RPBE//rev-vdW-DF2 gives the step HCOOH* → COOH* + H* on DMBD-precovered Ru(101̄5) (1.2 DMBD/nm²) (1.69 nm² cell, dmbd: 2,3-dimethylbutadiene) (remark: any barrier to entering the layer is left out) a transition-state level on the energy profile, with the gas-phase reactant as zero of -0.10 eV.